DFT-PBEsol gives Y2Sc2GeBiTe2 (#10) a calculated bandgap energy of 0.00 eV. WC gives LaAuZn2Si (#44) (remark: doubtful: it includes the strain energy of another functional's geometry) an E_form of -0.55 eV atom⁻¹. mBEEF predicts that a Zn atom occupying a Cu lattice site in CaMg2Cu2 (#139) (on 1 of 10 sublattice sites) has a near-Fermi-level density of states (DOS, window half-width ≈ 0.4 eV) of 0.450 states/eV per atom. DFT-HSE06 predicts that BaAu2Si (110) (#141) (3.8 Å thin film) has a calculated smallest direct gap of 0.717 eV. DFT-HSE06 gives a Bi atom occupying a S lattice site (site 1 of 3) in orthorhombic Cu2ZnGeS4 (on 1 of 16 sublattice sites) (remark: doubtful: it includes the strain energy of another functional's geometry) a substitution energy of 2.69 eV. DFT-HSE06 gives Y6BiSe5 (010) (#12) (12.3 Å thin film) (remark: doubtful: it includes the strain energy of another functional's geometry) a surface formation energy of 0.85 J m⁻². DFT-HSE06 predicts that MoNi2Cu (110) (#123) (3.7 Å thin film) has a calculated bandgap energy of 0.00 eV. vdW-DF3-opt1 predicts that BeZn3SeTe3 (010) (#8) (10.3 Å thin film) has a conduction band minimum below the vacuum level of 3.75 eV. DFT-r2SCAN gives FeCoPd4Ni10 (#12) a V/N of 12.0 Å³/atom. SevenNet-0 (machine-learned potential) predicts that AgCuGa2Te2Se2 (#5) has a V/N of 27.0 Å³/atom. revTPSS predicts that Li2SiO3 (110) (#36) (4.7 Å thin film) has a conduction band minimum below the vacuum level of 1.44 eV. SevenNet-l3i5 (machine-learned potential) predicts that La2OS2 (#36) has a polycrystalline shear modulus in the Voigt-Reuss-Hill approximation of 28.87 GPa, a modulus of elasticity (Hill average) of 76.24 GPa, a Poisson's ratio (Hill) of 0.321, a longitudinal wave velocity of the polycrystalline aggregate of 4.612 km s⁻¹, a polycrystalline shear wave velocity of 2.370 km s⁻¹ and a Debye temperature derived from elastic moduli of 277.3 K. GAM predicts that an Ag atom occupying a Ni lattice site (next to 2 Co, 8 Fe and 2 Ni) in Fe4CoNi3 (#139) (on 1 of 12 sublattice sites) has a near-Fermi-level density of states (DOS, window half-width ≈ 0.4 eV) of 0.831 states/eV per atom, a spin polarisation in the vicinity of the Fermi level of -67.81 %, a M_tot per cell of 58.48 μB and a maximum local spin moment of 2.824 μB. DFT-HSE06 gives neutral antisite Mg on the Nb sublattice in MgNbPd6 (#123) (32-atom simulation cell) a near-Fermi-level density of states (DOS, window half-width ≈ 0.4 eV) of 0.471 states/eV per atom. DFT-PBEsol gives Ca2AlNbO6 (010) (#14) (8.1 Å thin film) a surface formation energy of 1.47 J m⁻². DFT-r2SCAN gives CsNa2H2F (010) (#71) (9.2 Å thin film) a calculated bandgap energy of 3.73 eV.